- GaBPSb (#8), selenium-on-phosphorus substitution (next to 1 B), 1 in 6: r2SCAN+SOC density of states within about 0.4 eV of the Fermi energy 0.170 states/eV per atom
- Al2VO5 (aluminum vanadium oxide) (#63), (010) face, 9.3 Å film: r2SCAN+D3(BJ)-ATM E_vac − EF 5.06 eV
- Ti2TaNbC4 (titanium tantalum niobium carbide) (#99), scandium-on-titanium substitution (site 1 of 2), 1 in 8: HSE06 (remark: doubtful: it includes the strain energy of another functional's geometry) ΔE_sub 0.59 eV
- Mg-Zn-In compound Mg6ZnIn2 (#189), aluminum-on-magnesium substitution (12-fold site), 1 in 18: r2SCAN density of states within about 0.4 eV of the Fermi energy 0.346 states/eV per atom
- RuPt4NiGe4 (ruthenium platinum nickel germanide) (#38), neutral germanium vacancy (next to 1 Ni and 6 Pt), 30-atom cell, from the pure elements: vdW-DF2 (remark: doubtful: it includes the strain energy of another functional's geometry) formation energy E_f -0.08 eV
- U2SbN2 (#139): PBEsol density of states within about 0.4 eV of the Fermi energy 1.580 states/eV per atom, spin polarisation near the Fermi level 83.15 %, maximum site-projected spin moment 1.167 Bohr magnetons
- MgHg2ZnTe4 (magnesium mercury zinc telluride) (#160), (11-20) face, 4.5 Å film: r2SCAN surface energy γ 0.19 J m⁻²
- lutetium(III) telluride (Lu2Te3) (#148): HSE06 calculated max. energy gap near EF 1.605 eV, calculated electronic gap between occupied and empty levels 1.605 eV
- In2S3 (R-3c), Pt substituting for In, 1 in 12: r2SCAN lattice parameter a 6.573 Å, lattice constant c 17.64 Å, doped-site bond distance d_avg, averaged over the 6 nearest neighbours 2.452 Å, change in average atomic volume -1.382 %
- CdHg6SeTeS5 (#8): CAM-B3LYP atomic volume 27.8 Å³ per atom
- ScPd7Ga2 (I4/mmm), Li substituting for Pd (4-fold site), 7.14% Li: HSE06 density of states within about 0.4 eV of the Fermi energy 0.204 states/eV per atom
- Hf-Nb-Ag compound HfNbAg (#129), (001) face, 9.6 Å film: PET-OMat-S (machine-learned potential) surface energy γ 2.77 J m⁻²
- CaRhFeAs2 (F222): LDA density of states within about 0.4 eV of the Fermi energy 0.695 states/eV per atom
- Ti-Nb-Al compound Ti5NbAl6 (#71): HSEsol density of states within about 0.4 eV of the Fermi energy 0.526 states/eV per atom
- LaAuSi (lanthanum gold silicide) (#187), strontium-on-lanthanum substitution, 1 in 8: vdW-DF-cx (remark: doubtful: it includes the strain energy of another functional's geometry) ΔE_sub 0.46 eV
- MgScZn3 (Cmcm): PBEsol incompressibility 73 GPa
- RbUCuS3 (rubidium uranium copper sulfide) (#63): PBEsol+SOC density of states within about 0.4 eV of the Fermi energy 0.846 states/eV per atom, maximum site-projected spin moment 1.626 Bohr magnetons, maximum absolute site-resolved orbital moment m_orb 2.256 Bohr magnetons
- α-quartz silicon dioxide, magnesium-on-silicon substitution, 1 in 9: PBEsol+SOC total magnetization of the cell 2 Bohr magnetons, maximum site-projected spin moment 0.383 Bohr magnetons, maximum absolute site-resolved orbital moment m_orb 0.002 Bohr magnetons
- ScSbSe2Te (#1), neutral scandium vacancy (next to 3 Se and 3 Te), 30-atom cell, from the pure elements: PET-OMat-S (machine-learned potential) (remark: doubtful: it includes the strain energy of another functional's geometry) formation energy E_f 3.90 eV
- Ag2Al2STe3 (C2): LDA atomic volume 26.8 Å³ per atom
- Au-Cu-In compound Au6Cu5In (#10): PET-OMat-S (machine-learned potential) lowest zone-center optical phonon frequency (negative if imaginary) 28.55 cm^-1
- Hf2VPtSe6Te2 (Pm): HSE06+D3(BJ) net magnetization 0.15 Bohr magnetons per atom
- Ca2Pd2Bi (C2/c), (100) surface, 14.6 Å film: HSE06 (remark: doubtful: this k-mesh is coarse for a metal) E_vac − EF 2.76 eV
- Ba-Pd-Ga compound BaPd5Ga2 (#71), (100) face, 9.9 Å film: HSEsol (remark: doubtful: it includes the strain energy of another functional's geometry) surface energy γ 1.12 J m⁻²